Computed values

With r2SCAN on r2SCAN+rVV10 geometries, we obtain for a surface Ta atom (bonded to 10 Ta, and to 2 C of the adsorbate; 0.1 Å above the adsorbate-free surface's top heavy atom) beside reacted GaMe3 (split into CH3Ga (on Ta) and 2 × CH3 (on Ta)) on uncovered (110) face of tantalum (surface coverage 0.81 nm⁻²) (remark: other products may be lower) a Bader effective charge of tantalum in the ground state of 0.46 e and a Bader charge on core-ionised Ta, counting the hole's positive charge of -0.25 e.

Calculations on the band of the bend of OH bonded to Hf and Si (one mode per cell) at the reacting site after the step B-O-H* + HfCl4 → B-O-HfCl3* + HCl (earlier: BCl3 binds at O-H and loses Cl as HCl, then H2O replaces the grafted group's Cl with OH, releasing HCl (twice)) on α-cristobalite SiO2(101) with 4.9 single silanols per nm² (1.6 nm² cell) with r2SCAN+rVV10 (remark: not checked against measurements; the product may have lower forms) yield an IIR per cell (E ⊥ surface) of 250 km/mol.

Calculations on a N–Sc defect pair (N_O–Sc_Hf) in monoclinic HfO₂ (P2₁/c, #14) (charge -1, spin 1/2, on the O site with 4 Hf at a mean 2.20 Å, about C1 symmetry, nucleus: O with 3 Hf at 2.11 to 2.23 Å and 1 Sc at 2.22 Å, 2.75 Å from the atom with the most spin) with HSE06 (remark: this charge is never the stable one) yield a smallest-magnitude principal value of the ¹⁷O hyperfine tensor of -4.50 MHz, a ¹⁷O A-tensor eigenvalue of intermediate magnitude of -4.61 MHz, an oxygen-17 hyperfine interaction tensor eigenvalue farthest from zero of -18.6 MHz and a core contribution to the ¹⁷O Fermi contact term of 3.62 MHz.

With r2SCAN+rVV10 on rev-vdW-DF2 geometries, we obtain for an ordered monolayer of the phosphonic acid C11H23O3P (R-PO(OH)2 → RPO3H* + ½ H2, R = undec-10-enyl) on clean Cu(100) single-crystal surface (remark: not checked against measurements; a small difference, which magnifies errors) an incremental reaction energy per added molecule (3.94 → 4.51 nm⁻², negative if exothermic) of -3.6 eV.